## Al5Cu3Ir2 (C2/m, no. 12)
HSE results
atomic volume: 14.5 Å³/atom

## AlIrFe6 (C2/m, no. 12)
MACE-MPA-0 (machine-learned potential) results
atomic volume: 12.5 Å³/atom

## NaP3O8 (C2/m, no. 12)
GGA-PBEsol results
atomic volume: 11.3 Å³/atom

## FeCrNa6Si2C2O14 (Pm, no. 6)
GGA-PBEsol results
remark: not the ground state
atomic volume: 11.5 Å³/atom

## Al3PAs2 (C2)
MACE-MPA-0 (machine-learned potential) results
atomic volume: 22.4 Å³/atom

## Ba2CaRuFe2O9 (P-3m1)
r²SCAN+rVV10 results
atomic volume: 12.1 Å³/atom

## Cu2Ag3Co (C2/m, no. 12)
r²SCAN results
atomic volume: 14.6 Å³/atom

## ordered PbS0.75Se0.25 (P21/m, no. 11)
r²SCAN results
atomic volume: 27.4 Å³/atom